Relaxed structures from a DFT study of these cases:
- C on Ga's site with added H near the interface of Al2O3 on cation-terminated In0.5Ga0.5As(001)
- C on Ga's site near the interface of Al2O3 on cation-terminated In0.5Ga0.5As(001)

They can include metastable forms and reference structures, such as a clean host or a free molecule. Learned potentials proposed many of the starting structures, and made any amorphous part.

A periodic cell (Al58As48CGa27H2In28O98, charge +1), relaxed in r2SCAN:
262
Lattice="11.849 0 0 0 11.7451 0 0.4268 0.5867 31.418" pbc="T T T"
In 6.537 5.629 0.024
In 0.469 0.119 0.056
Ga 9.107 3.136 0.107
O 7.912 10.611 0.124
Ga 2.667 3.309 0.24
In 11.446 6.604 0.272
In 6.16 0.062 0.463
Ga 2.92 9.174 0.862
Ga 8.996 9.282 0.85
As 4.407 4.726 1.53
As 7.68 1.803 1.683
As 10.285 4.704 1.672
As 1.708 1.656 1.83
As 1.573 7.459 1.839
As 7.564 7.463 1.754
As 10.58 10.77 1.901
As 4.454 10.616 2.015
In 0.08 3.203 3.131
In 5.954 3.261 3.097
Ga 3.137 6.07 3.204
Ga 9.061 0.352 3.251
Ga 8.913 6.065 3.254
In 6.029 8.949 3.298
In 0.111 9.101 3.334
Ga 3.04 0.336 3.402
As 7.684 10.506 4.65
As 4.498 1.778 4.738
As 10.361 1.821 4.75
As 1.729 4.606 4.654
As 7.562 4.615 4.719
As 10.334 7.548 4.701
As 4.381 7.567 4.761
As 1.728 10.527 4.812
In 6.092 0.228 6.138
In 0.131 6.088 6.132
In 0.09 0.28 6.2
Ga 3.076 3.187 6.185
Ga 8.967 3.213 6.211
In 6.024 6.115 6.208
Ga 8.997 9.035 6.17
Ga 3.07 9.057 6.247
As 4.492 10.529 7.647
As 1.723 1.72 7.683
As 7.649 1.696 7.669
As 4.438 4.629 7.674
As 10.364 4.666 7.67
As 1.695 7.553 7.656
As 7.643 7.576 7.692
As 10.344 10.512 7.653
Ga 3.133 0.242 9.106
Ga 9.008 0.233 9.14
In 6.059 3.171 9.131
In 11.923 3.159 9.143
Ga 3.068 6.092 9.103
In 11.913 9.002 9.101
In 6.044 9.058 9.147
Ga 9.014 6.103 9.178
As 1.738 10.458 10.486
As 4.509 1.691 10.625
As 1.685 4.656 10.574
As 4.463 7.52 10.572
As 7.639 10.532 10.639
As 10.362 1.661 10.659
As 7.676 4.574 10.668
As 10.365 7.577 10.692
Ga 3.087 3.196 11.966
Ga 3.031 8.963 11.951
In 0.216 11.913 11.991
In 6.109 6.127 12.075
In 11.962 6.051 12.138
Ga 8.951 9.061 12.12
In 6.099 0.244 12.173
Ga 9.017 3.091 12.21
As 1.759 1.724 13.408
As 4.421 4.673 13.448
As 4.377 10.43 13.366
As 10.385 4.559 13.642
As 1.698 7.587 13.559
As 7.674 7.568 13.646
As 10.449 10.547 13.553
As 7.596 1.697 13.868
Ga 3.093 11.946 14.766
Ga 3.07 6.073 14.919
In 5.973 9.126 14.914
In 11.742 2.721 14.974
In 11.817 8.896 15.041
In 5.884 3.281 15.053
Ga 9.008 5.997 15.109
As 10.262 0.338 15.54
C 8.37 0.886 15.595
As 1.73 4.409 16.234
As 1.586 10.643 16.218
As 4.487 1.445 16.327
As 7.441 10.934 16.272
As 4.471 7.55 16.449
As 7.656 4.499 16.584
As 10.363 7.418 16.689
Ga 8.61 2.142 17.308
Ga 2.833 9.014 17.519
Ga 8.829 9.251 17.476
H 10.133 2.412 17.592
Ga 3.085 2.868 17.622
In 6.473 6.484 17.79
In 0.606 5.954 17.935
O 1.49 7.864 18.201
In 5.972 0.347 18.296
O 7.366 8.299 18.274
O 1.662 2.077 18.62
In 1.292 11.747 18.566
O 7.793 1.393 18.83
O 4.348 3.357 18.915
O 2.818 10.188 19.048
O 8.759 10.224 19.131
O 3.418 6.06 19.496
O 4.26 0.725 19.625
O 0.718 4.716 19.691
Al 7.234 9.348 19.724
O 5.716 10.271 19.695
Al 4.622 4.867 19.752
O 6.112 5.873 19.775
Al 0.981 8.426 19.756
O 11.334 9.315 19.808
Al 1.16 3.02 20.032
Al 10.201 10.732 20.139
O 11.784 11.728 20.101
Al 4.054 10.798 20.197
Al 4.391 2.293 20.571
O 11.902 7.135 20.635
Al 8.046 1.504 20.657
O 6.305 2.226 20.833
O 11.493 2.564 20.78
O 2.344 8.38 20.895
Al 3.179 6.858 20.986
O 9.63 0.567 21.056
O 2.612 3.006 21.059
Al 0.511 5.575 21.217
O 7.233 8.25 21.152
O 4.798 4.058 21.343
Al 6.245 6.745 21.348
O 8.603 3.15 21.385
Al 10.916 8.47 21.448
O 9.551 9.71 21.501
Al 11.466 0.926 21.68
O 3.241 10.659 21.831
Al 10.318 3.342 21.894
Al 6.755 3.717 21.851
O 2.172 5.705 21.949
O 7.388 11.949 21.853
O 4.611 6.984 21.987
O 4.343 1.254 22.166
O 10.973 4.986 22.16
O 6.979 5.465 22.329
O 1.303 0.985 22.398
Al 3.099 4.129 22.421
Al 2.178 9.298 22.44
O 9.851 7.465 22.478
Al 8.437 8.631 22.524
O 0.354 9.16 22.497
Al 6.037 1.114 22.569
Al 9.007 11.494 22.769
Al 2.921 12.156 22.84
O 10.882 11.51 23.057
O 11.042 2.361 23.198
O 6.582 2.722 23.3
Al 10.3 6.076 23.46
O 1.624 3.808 23.586
O 2.88 8.13 23.608
O 4.187 4.793 23.677
O 8.516 10.014 23.709
Al 1.099 2.115 23.8
Al 3.818 6.597 23.811
O 7.579 7.717 23.828
Al 11.847 10.305 23.841
O 8.861 1.201 23.896
Al 7.319 6 24.019
O 1.826 10.38 24.069
O 8.989 5.195 24.206
O 6.204 0.486 24.339
O 2.836 1.353 24.361
O 11.772 6.405 24.406
Al 7.364 1.806 24.567
Al 1.199 5.15 24.727
O 5.277 6.826 24.761
Al 10.336 1.686 24.857
Al 2.418 9.01 25.086
Al 8.167 8.961 25.121
O 12.117 1.472 25.208
Al 5.065 4.71 25.237
O 6.833 4.811 25.226
O 2.651 5.974 25.244
O 11.033 9.582 25.22
O 6.356 9.564 25.404
O 9.474 7.582 25.542
O 10.265 3.371 25.749
Al 8.568 4.155 25.692
Al 11.415 7.803 25.698
Al 6.095 11.257 25.828
Al 3.727 1.505 25.89
Al 5.404 8.178 25.917
O 7.853 2.536 26.042
O 4.658 3.069 25.952
O 9.762 0.511 26.234
O 1.257 8.339 26.198
O 3.736 8.784 26.21
O 1.054 4.327 26.296
O 4.592 11.831 26.517
O 8.606 9.714 26.708
Al 10.294 10.527 26.697
Al 0.759 1.067 26.825
O 4.553 5.385 26.912
Al 2.643 5.124 27.021
O 11.156 6.585 27.034
Al 9.39 6.666 27.05
O 12.107 11.194 27.05
O 2.413 1.51 27.116
Al 11.434 3.68 27.074
O 6.597 7.488 27.087
O 8.755 5.046 27.242
O 6.964 12.067 27.188
Al 8.481 1.284 27.34
Al 2.616 8.12 27.592
Al 4.883 3.681 27.728
O 11.564 2.083 27.851
O 1.935 6.474 27.973
Al 7.648 8.847 28.047
Al 5.623 6.345 28.133
O 3.126 3.825 28.203
O 10.841 9.457 28.202
O 4.933 2.103 28.45
Al 12.124 6.22 28.435
O 4.188 7.585 28.395
Al 5.442 12.116 28.351
O 8.835 2.666 28.518
O 6.3 4.623 28.465
O 8.882 7.468 28.469
O 6.078 9.724 28.456
Al 12.224 10.433 28.61
Al 8.043 4.221 28.715
O 11.768 4.507 28.673
O 1.973 9.545 28.682
Al 3.101 1.966 28.754
O 9.257 12.045 28.785
O 3.735 11.911 29.14
Al 10.562 1.43 29.209
Al 5.207 8.576 29.438
Al 10.014 8.481 29.46
O 8.46 9.507 29.528
O 11.45 7.187 29.677
O 11.758 11.787 29.711
O 6.192 7.118 29.755
Al 3.038 10.487 29.763
Al 8.101 11.169 29.781
O 6.548 12.047 29.829
O 1.736 2.142 29.911
Al 0.649 3.546 30.013
O 8.342 4.741 30.436
O 10.901 2.686 30.559
O 4.186 9.387 30.588
H 4.138 3.268 30.68
O 1.497 4.655 31.071
O 10.479 8.815 31.183
O 2.15 10.787 31.251

A periodic cell (Al58As48CGa27H2In28O98, net moment 1 μB), relaxed in r2SCAN:
262
Lattice="11.849 0 0 0 11.7451 0 0.4268 0.5867 31.418" pbc="T T T"
In 6.53 5.621 0.028
In 0.455 0.119 0.055
Ga 9.101 3.129 0.106
O 7.892 10.599 0.117
Ga 2.661 3.302 0.244
In 11.432 6.594 0.268
In 6.141 0.051 0.455
Ga 8.976 9.27 0.844
Ga 2.907 9.171 0.86
As 4.391 4.718 1.526
As 7.66 1.792 1.671
As 10.269 4.697 1.67
As 1.684 1.653 1.829
As 1.556 7.454 1.829
As 7.546 7.455 1.754
As 10.557 10.757 1.893
As 4.438 10.611 2.016
In 0.051 3.19 3.142
In 5.927 3.242 3.094
Ga 9.03 0.33 3.244
Ga 3.109 6.059 3.201
Ga 8.89 6.052 3.256
In 6.006 8.935 3.302
In 0.083 9.084 3.332
Ga 3.009 0.323 3.402
As 4.464 1.765 4.735
As 10.323 1.795 4.738
As 1.701 4.599 4.654
As 7.531 4.598 4.707
As 10.307 7.533 4.7
As 7.649 10.495 4.654
As 4.349 7.553 4.752
As 1.695 10.513 4.806
In 6.037 0.202 6.15
In 0.096 6.071 6.145
In 11.896 0.257 6.201
Ga 3.041 3.171 6.191
Ga 8.922 3.179 6.2
In 5.986 6.091 6.201
Ga 3.034 9.039 6.245
Ga 8.964 9.016 6.175
As 10.328 4.612 7.643
As 1.676 1.703 7.675
As 7.591 1.681 7.664
As 4.403 4.613 7.676
As 1.661 7.545 7.656
As 7.6 7.548 7.675
As 4.428 10.511 7.66
As 10.304 10.496 7.653
Ga 3.05 0.221 9.132
Ga 8.939 0.209 9.139
Ga 8.977 6.046 9.138
Ga 3.031 6.078 9.108
In 6.005 9.037 9.139
In 11.888 9 9.114
In 6.002 3.143 9.156
In 11.876 3.123 9.158
As 4.428 1.669 10.638
As 1.646 4.63 10.568
As 4.416 7.515 10.571
As 10.332 7.497 10.605
As 1.637 10.492 10.55
As 7.619 10.466 10.619
As 10.318 1.614 10.655
As 7.645 4.545 10.665
Ga 2.969 8.969 11.944
Ga 2.984 3.153 12.009
In 6.067 6.099 12.06
In 11.932 6.053 12.111
Ga 9.057 9.02 12.08
In 11.828 11.78 12.145
In 6.052 11.934 12.118
Ga 9.014 3.064 12.207
As 1.585 1.707 13.444
As 4.353 4.676 13.431
As 4.317 10.439 13.36
As 1.629 7.621 13.548
As 10.369 4.569 13.636
As 7.652 7.548 13.577
As 10.079 10.557 13.639
As 7.508 1.642 13.82
In 5.981 9.13 14.847
Ga 3.014 11.972 14.752
Ga 3.112 6.201 14.903
In 11.668 8.988 14.926
In 5.84 3.29 15.03
In 11.965 3.105 15.127
Ga 8.961 6.01 15.078
C 7.878 0.906 15.595
As 1.516 10.637 16.157
As 7.408 10.889 16.233
As 4.445 1.451 16.301
As 1.908 4.628 16.342
As 4.491 7.637 16.431
As 7.639 4.487 16.557
As 10.354 7.425 16.654
As 10.875 1.919 17.23
Ga 8.478 2.027 17.16
Ga 2.786 9.07 17.464
Ga 8.823 9.226 17.504
Ga 3.137 2.906 17.636
In 6.452 6.484 17.762
In 0.558 6.055 17.995
H 11.061 3.123 18.122
O 1.519 7.9 18.201
O 7.348 8.293 18.272
In 5.928 12.057 18.265
In 0.993 11.917 18.379
O 1.769 2.123 18.672
O 7.766 1.373 18.795
O 4.411 3.364 18.929
O 2.602 10.167 19.079
O 8.725 10.223 19.148
O 3.461 6.069 19.512
O 4.266 0.711 19.626
O 0.75 4.742 19.705
Al 1.122 8.641 19.723
Al 7.173 9.353 19.707
O 5.61 10.207 19.657
Al 4.664 4.879 19.763
O 6.148 5.891 19.77
O 11.342 9.335 19.759
Al 1.209 3.057 20.057
Al 10.2 10.74 20.132
Al 3.939 10.786 20.148
O 11.797 11.711 20.14
Al 8.053 1.506 20.62
Al 4.417 2.295 20.557
O 12.014 7.204 20.594
O 6.329 2.228 20.825
O 11.528 2.573 20.774
O 2.424 8.417 20.932
O 9.633 0.585 21.045
Al 3.217 6.881 20.99
O 2.654 3.037 21.082
O 7.248 8.273 21.147
Al 0.559 5.639 21.204
Al 6.274 6.76 21.345
O 8.628 3.162 21.354
O 4.847 4.074 21.352
Al 10.97 8.482 21.392
O 9.597 9.727 21.505
Al 11.483 0.934 21.67
Al 6.78 3.726 21.832
O 3.226 10.703 21.836
O 7.398 11.945 21.833
Al 10.346 3.364 21.87
O 2.213 5.735 21.968
O 4.647 6.994 22.003
O 11.014 5.013 22.129
O 4.366 1.293 22.164
O 7.023 5.474 22.312
O 1.312 1.018 22.4
Al 3.136 4.152 22.431
O 9.893 7.475 22.438
Al 6.06 1.127 22.546
Al 8.476 8.643 22.499
O 0.38 9.192 22.473
Al 2.205 9.326 22.466
Al 2.939 0.466 22.815
Al 9.019 11.505 22.75
O 10.892 11.541 23.068
O 11.05 2.396 23.196
O 6.612 2.735 23.285
Al 10.337 6.089 23.428
O 1.645 3.83 23.59
O 2.905 8.155 23.632
O 4.213 4.814 23.686
O 8.53 10.022 23.696
Al 1.106 2.143 23.795
Al 3.838 6.618 23.805
O 7.608 7.719 23.805
Al 11.853 10.315 23.828
O 8.87 1.208 23.886
Al 7.381 5.999 23.992
O 1.819 10.383 24.095
O 9.036 5.198 24.188
O 6.217 0.498 24.325
O 2.852 1.378 24.354
O 11.791 6.423 24.399
Al 7.376 1.817 24.554
Al 1.216 5.166 24.725
Al 10.349 1.689 24.837
O 5.275 6.84 24.784
Al 2.422 9.025 25.106
Al 8.174 8.968 25.102
O 12.128 1.489 25.203
Al 5.094 4.755 25.241
O 6.867 4.838 25.212
O 11.04 9.585 25.209
O 2.664 5.986 25.254
O 6.362 9.572 25.395
O 9.48 7.589 25.538
O 10.276 3.372 25.748
Al 8.591 4.161 25.683
Al 11.423 7.81 25.694
Al 6.104 11.27 25.81
Al 3.743 1.53 25.879
O 4.68 3.095 25.946
Al 5.404 8.195 25.927
O 7.862 2.547 26.032
O 9.773 0.516 26.224
O 1.261 8.343 26.212
O 3.74 8.806 26.233
O 1.061 4.34 26.294
O 4.605 11.849 26.504
O 8.611 9.72 26.694
Al 10.301 10.531 26.682
Al 0.772 1.073 26.815
O 4.568 5.399 26.921
Al 2.654 5.136 27.016
O 11.164 6.589 27.027
Al 9.398 6.671 27.042
O 12.117 11.2 27.042
O 2.425 1.524 27.105
Al 11.445 3.681 27.068
O 6.599 7.502 27.094
O 8.767 5.051 27.235
O 6.973 12.074 27.177
Al 8.49 1.291 27.327
Al 2.62 8.125 27.603
Al 4.894 3.692 27.722
O 11.575 2.084 27.845
O 1.943 6.477 27.979
Al 7.653 8.855 28.035
Al 5.631 6.356 28.14
O 3.136 3.834 28.197
O 10.845 9.463 28.192
Al 5.446 12.124 28.336
O 4.94 2.111 28.44
Al 12.129 6.221 28.429
O 4.191 7.59 28.406
O 8.846 2.672 28.507
O 6.311 4.631 28.464
O 8.886 7.474 28.46
O 6.081 9.732 28.452
Al 12.228 10.438 28.602
Al 3.107 1.976 28.746
Al 8.054 4.226 28.707
O 11.77 4.508 28.669
O 1.976 9.552 28.685
O 9.257 12.052 28.779
O 3.739 11.918 29.128
Al 10.565 1.434 29.199
Al 5.214 8.586 29.441
Al 10.016 8.485 29.45
O 8.466 9.516 29.512
O 11.453 7.192 29.667
O 11.756 11.789 29.704
O 6.197 7.126 29.76
Al 3.042 10.498 29.762
Al 8.099 11.175 29.772
O 6.547 12.055 29.817
O 1.735 2.142 29.899
Al 0.648 3.545 30.007
O 8.344 4.74 30.43
O 10.9 2.684 30.553
O 4.189 9.399 30.587
H 4.125 3.242 30.686
O 1.495 4.652 31.066
O 10.464 8.804 31.178
O 2.149 10.795 31.246

A periodic cell (Al58As48CGa27H2In28O98, charge -1), relaxed in r2SCAN:
262
Lattice="11.849 0 0 0 11.7451 0 0.4268 0.5867 31.418" pbc="T T T"
In 6.532 5.622 0.032
In 0.455 0.121 0.061
Ga 9.102 3.131 0.106
O 7.889 10.599 0.117
Ga 2.664 3.304 0.248
In 11.431 6.596 0.271
In 6.141 0.056 0.456
Ga 8.975 9.271 0.847
Ga 2.907 9.176 0.864
As 4.391 4.723 1.526
As 7.661 1.798 1.669
As 10.268 4.699 1.67
As 1.683 1.658 1.831
As 1.554 7.459 1.828
As 7.543 7.459 1.756
As 10.556 10.759 1.893
As 4.437 10.617 2.016
In 5.929 3.249 3.098
Ga 9.029 0.336 3.246
In 0.051 3.195 3.15
Ga 3.107 6.064 3.204
Ga 8.89 6.056 3.26
In 6.005 8.943 3.309
In 0.082 9.088 3.337
Ga 3.009 0.328 3.406
As 4.468 1.769 4.732
As 10.321 1.799 4.74
As 1.701 4.606 4.654
As 7.53 4.606 4.71
As 10.306 7.535 4.699
As 7.649 10.505 4.652
As 4.347 7.559 4.752
As 1.694 10.519 4.807
In 6.039 0.212 6.16
In 11.896 0.264 6.211
Ga 3.045 3.177 6.191
Ga 8.921 3.184 6.208
In 0.093 6.075 6.154
In 5.985 6.102 6.211
Ga 8.962 9.021 6.175
Ga 3.033 9.046 6.252
As 10.325 4.618 7.645
As 10.303 10.495 7.648
As 1.683 1.712 7.669
As 7.591 1.69 7.671
As 4.4 4.62 7.675
As 1.658 7.553 7.658
As 7.597 7.566 7.674
As 4.429 10.519 7.66
Ga 3.052 0.232 9.138
Ga 8.946 0.211 9.146
Ga 3.03 6.086 9.116
Ga 8.966 6.053 9.143
In 11.885 9.006 9.126
In 11.877 3.122 9.158
In 6.005 3.162 9.171
In 6.007 9.055 9.153
As 10.332 1.609 10.641
As 4.427 1.679 10.64
As 1.636 4.641 10.565
As 4.416 7.525 10.571
As 10.325 7.504 10.607
As 1.64 10.499 10.552
As 7.613 10.489 10.633
As 7.656 4.554 10.668
Ga 2.978 3.166 12.01
Ga 2.967 8.974 11.956
In 6.078 6.113 12.061
In 11.919 6.056 12.125
Ga 9.048 9.027 12.092
Ga 8.979 3.002 12.227
In 11.825 11.779 12.152
In 6.051 11.966 12.153
As 1.579 1.715 13.442
As 4.338 4.708 13.413
As 4.314 10.444 13.366
As 10.351 4.558 13.616
As 1.612 7.635 13.553
As 7.652 7.559 13.588
As 10.075 10.561 13.65
As 7.48 1.66 13.864
Ga 3.009 11.983 14.759
Ga 3.107 6.216 14.893
In 5.988 9.154 14.87
In 5.823 3.318 15.019
In 11.639 8.972 14.957
In 11.978 3.146 15.118
Ga 8.971 6.002 15.084
C 7.739 0.937 15.625
As 1.508 10.632 16.158
As 7.419 10.921 16.223
As 4.46 1.457 16.285
As 1.939 4.629 16.347
As 4.488 7.642 16.425
As 7.629 4.498 16.554
As 10.347 7.387 16.684
Ga 8.431 1.997 17.135
As 10.84 1.974 17.209
Ga 2.78 9.062 17.464
Ga 8.814 9.248 17.473
Ga 3.144 2.888 17.624
In 6.457 6.492 17.752
In 0.541 6.045 17.967
H 11.052 3.154 18.128
O 1.521 7.883 18.201
In 5.93 12.023 18.241
O 7.349 8.288 18.275
In 0.883 11.985 18.306
O 1.771 2.126 18.673
O 7.764 1.363 18.803
O 4.411 3.351 18.933
O 2.594 10.117 19.093
O 8.714 10.219 19.169
O 3.473 6.062 19.515
O 4.273 0.692 19.626
O 0.759 4.74 19.704
Al 1.151 8.667 19.71
Al 7.17 9.342 19.704
O 5.596 10.173 19.682
Al 4.673 4.87 19.756
O 6.155 5.883 19.769
O 11.352 9.332 19.77
Al 1.216 3.059 20.053
Al 10.193 10.726 20.127
Al 3.93 10.766 20.139
O 11.783 11.712 20.118
Al 4.419 2.281 20.544
Al 8.054 1.497 20.614
O 12.025 7.207 20.608
O 6.33 2.221 20.834
O 11.535 2.569 20.776
Al 3.224 6.875 20.988
O 2.426 8.405 20.95
O 9.636 0.583 21.057
O 2.657 3.028 21.085
Al 0.569 5.64 21.196
O 7.258 8.264 21.153
Al 6.279 6.755 21.338
O 8.631 3.158 21.355
O 4.852 4.072 21.352
Al 10.986 8.479 21.392
O 9.611 9.728 21.521
Al 11.483 0.922 21.652
Al 6.781 3.723 21.828
O 3.219 10.701 21.839
O 7.401 11.942 21.841
Al 10.35 3.36 21.865
O 2.223 5.729 21.974
O 4.653 6.99 22.009
O 11.024 5.008 22.125
O 4.367 1.295 22.164
O 7.03 5.471 22.311
O 1.307 1.012 22.398
Al 3.148 4.146 22.425
O 9.9 7.473 22.443
Al 6.063 1.13 22.537
Al 8.483 8.64 22.499
O 0.384 9.192 22.487
Al 2.208 9.322 22.472
Al 9.023 11.5 22.746
Al 2.939 0.468 22.805
O 10.897 11.547 23.079
O 11.051 2.406 23.204
O 6.615 2.738 23.287
Al 10.349 6.081 23.418
O 1.653 3.825 23.592
O 2.91 8.154 23.642
O 4.218 4.812 23.687
O 8.531 10.02 23.701
Al 1.099 2.142 23.787
Al 3.842 6.616 23.793
O 7.612 7.716 23.812
Al 11.856 10.316 23.833
O 8.873 1.203 23.891
Al 7.398 5.993 23.985
O 1.819 10.381 24.111
O 9.048 5.195 24.19
O 6.215 0.501 24.326
O 2.852 1.374 24.35
O 11.794 6.418 24.404
Al 7.379 1.816 24.55
Al 1.221 5.16 24.722
Al 10.353 1.685 24.832
O 5.267 6.838 24.792
Al 2.422 9.023 25.112
Al 8.175 8.966 25.103
O 12.131 1.489 25.203
Al 5.098 4.767 25.24
O 6.873 4.845 25.213
O 11.043 9.584 25.216
O 2.667 5.979 25.258
O 6.36 9.572 25.399
O 9.481 7.591 25.545
Al 8.594 4.159 25.683
Al 11.424 7.806 25.693
O 10.275 3.367 25.755
Al 6.106 11.272 25.808
Al 3.745 1.533 25.871
O 4.681 3.1 25.947
Al 5.403 8.194 25.927
O 7.86 2.546 26.031
O 9.777 0.515 26.229
O 1.262 8.338 26.219
O 3.74 8.807 26.243
O 1.06 4.338 26.295
O 4.608 11.854 26.506
O 8.61 9.72 26.696
Al 10.302 10.529 26.682
Al 0.776 1.072 26.812
O 4.57 5.402 26.926
Al 2.655 5.136 27.013
O 11.164 6.587 27.031
Al 9.399 6.671 27.045
O 12.122 11.2 27.045
O 2.429 1.525 27.102
Al 11.447 3.678 27.068
O 6.596 7.504 27.099
O 8.767 5.051 27.236
O 6.976 12.072 27.178
Al 8.492 1.292 27.325
Al 2.62 8.122 27.607
Al 4.894 3.693 27.72
O 11.579 2.082 27.847
O 1.944 6.474 27.983
Al 7.652 8.856 28.035
Al 5.63 6.357 28.145
O 3.137 3.834 28.197
O 10.845 9.465 28.195
Al 5.447 12.127 28.334
O 4.942 2.114 28.442
Al 12.13 6.219 28.432
O 4.189 7.589 28.416
O 8.844 2.673 28.506
O 6.311 4.632 28.467
O 8.886 7.473 28.463
O 6.081 9.733 28.457
Al 12.229 10.438 28.604
Al 3.108 1.978 28.744
Al 8.054 4.227 28.707
O 11.769 4.507 28.67
O 1.976 9.551 28.691
O 9.258 12.055 28.783
O 3.741 11.919 29.127
Al 10.57 1.431 29.2
Al 5.214 8.587 29.445
Al 10.016 8.486 29.452
O 8.466 9.518 29.512
O 11.455 7.193 29.668
O 11.758 11.787 29.708
O 6.199 7.128 29.764
Al 3.044 10.5 29.764
Al 8.097 11.177 29.772
O 6.547 12.058 29.816
O 1.736 2.14 29.897
Al 0.651 3.543 30.007
O 8.348 4.743 30.429
O 10.903 2.683 30.553
O 4.191 9.402 30.59
H 4.124 3.24 30.688
O 1.498 4.652 31.063
O 10.461 8.805 31.178
O 2.151 10.8 31.246
